According to LDA+U, ordered Zr0.5Ti0.5O2 in I4_1md (at 3 GPa) has a CBM effective mass of 1.03 mₑ.